Simulation summary

PBE gives SnGe9 (R3m) a volume per atom of 25.4 Å³/atom.